Calculated properties

Q: What does r2SCAN give for La3Ni4Ga7 (No. 12)?
A: The reflectance (450 nm) is 53 %, the reflectance (550 nm) is 56 %, the reflectance (633 nm) is 61 % and the reflectance (650 nm) is 61 %.

Q: What does r2SCAN give for LaCeVN4 (No. 63)?
A: The reflectance (450 nm) is 38 %, the reflectance (550 nm) is 39 %, the reflectance (633 nm) is 40 % and the reflectance (650 nm) is 40 %.

Q: What does r2SCAN give for Sr2Ni4InAs3 (No. 115)?
A: The reflectance (450 nm) is 30 %, the reflectance (550 nm) is 45 %, the reflectance (633 nm) is 54 % and the reflectance (650 nm) is 55 %.

Q: What does r2SCAN give for Hf6PtSb2 (No. 189)?
A: The reflectance (450 nm) is 49 %, the reflectance (550 nm) is 52 %, the reflectance (633 nm) is 58 % and the reflectance (650 nm) is 58 %.

Task: estimate the r2SCAN result for La3Pt8Al (No. 160).
Answer: reflectance (450 nm) 52 %, reflectance (550 nm) 53 %, reflectance (633 nm) 51 % and reflectance (650 nm) 51 %

Q: What does r2SCAN give for Zr2RhGa3 (No. 8)?
A: The reflectance (450 nm) is 49 %, the reflectance (550 nm) is 48 %, the reflectance (633 nm) is 50 % and the reflectance (650 nm) is 51 %.

Task: estimate the r2SCAN result for NbPt6Al (No. 123).
Answer: reflectance (450 nm) 63 %, reflectance (550 nm) 59 %, reflectance (633 nm) 57 % and reflectance (650 nm) 57 %

Task: estimate the r²SCAN+rVV10 result for indium monofluoride (No. 129).
Answer: reflectance (450 nm) 45 %, reflectance (550 nm) 46 %, reflectance (633 nm) 36 % and reflectance (650 nm) 35 %

Q: What does r2SCAN give for Co2ZnAl (No. 123)?
A: The reflectance (450 nm) is 49 %, the reflectance (550 nm) is 48 %, the reflectance (633 nm) is 56 % and the reflectance (650 nm) is 58 %.

Q: What does r2SCAN give for HoB4 (P4/mbm)?
A: The reflectance (450 nm) is 33 %, the reflectance (550 nm) is 34 %, the reflectance (633 nm) is 40 % and the reflectance (650 nm) is 42 %.

Task: estimate the r2SCAN result for Y2ScRh3 (No. 65).
Answer: reflectance (450 nm) 29 %, reflectance (550 nm) 45 %, reflectance (633 nm) 53 % and reflectance (650 nm) 55 %

Q: What does r2SCAN give for Ca5Zn3 (P4/mmm)?
A: The reflectance (450 nm) is 48 %, the reflectance (550 nm) is 66 %, the reflectance (633 nm) is 78 % and the reflectance (650 nm) is 79 %.

Q: What does r2SCAN give for Pd8InP2 (No. 12)?
A: The reflectance (450 nm) is 50 %, the reflectance (550 nm) is 54 %, the reflectance (633 nm) is 56 % and the reflectance (650 nm) is 57 %.

Task: estimate the r2SCAN result for Mg2RhZn6 (No. 164).
Answer: reflectance (450 nm) 64 %, reflectance (550 nm) 64 %, reflectance (633 nm) 71 % and reflectance (650 nm) 72 %

Task: estimate the r2SCAN result for V2Mo6Al (No. 12).
Answer: reflectance (450 nm) 59 %, reflectance (550 nm) 61 %, reflectance (633 nm) 63 % and reflectance (650 nm) 63 %

Q: What does r2SCAN give for WC-type HfS (P-6m2)?
A: The reflectance (450 nm) is 44 %, the reflectance (550 nm) is 48 %, the reflectance (633 nm) is 51 % and the reflectance (650 nm) is 50 %.

Task: estimate the r2SCAN result for Sc4Rh3 (R-3m).
Answer: reflectance (450 nm) 37 %, reflectance (550 nm) 52 %, reflectance (633 nm) 55 % and reflectance (650 nm) 56 %

Task: estimate the r2SCAN result for Nb4ZnInC2 (No. 187).
Answer: reflectance (450 nm) 51 %, reflectance (550 nm) 45 %, reflectance (633 nm) 46 % and reflectance (650 nm) 46 %

Q: What does r2SCAN give for SrRuGa3 (No. 12)?
A: The reflectance (450 nm) is 49 %, the reflectance (550 nm) is 48 %, the reflectance (633 nm) is 49 % and the reflectance (650 nm) is 49 %.

Task: estimate the r2SCAN result for roaldite (tetrairon nitride).
Answer: reflectance (450 nm) 47 %, reflectance (550 nm) 46 %, reflectance (633 nm) 51 % and reflectance (650 nm) 51 %

Q: What does r2SCAN give for NiIrSi (Pnma)?
A: The reflectance (450 nm) is 51 %, the reflectance (550 nm) is 53 %, the reflectance (633 nm) is 58 % and the reflectance (650 nm) is 58 %.

Task: estimate the r2SCAN result for orthorhombic YPdAl.
Answer: reflectance (450 nm) 53 %, reflectance (550 nm) 56 %, reflectance (633 nm) 58 % and reflectance (650 nm) 58 %

Task: estimate the r2SCAN result for LaRh2SnP (No. 129).
Answer: reflectance (450 nm) 44 %, reflectance (550 nm) 44 %, reflectance (633 nm) 47 % and reflectance (650 nm) 48 %

Q: What does r2SCAN give for Ti2Cr3Co (No. 166)?
A: The reflectance (450 nm) is 58 %, the reflectance (550 nm) is 61 %, the reflectance (633 nm) is 61 % and the reflectance (650 nm) is 61 %.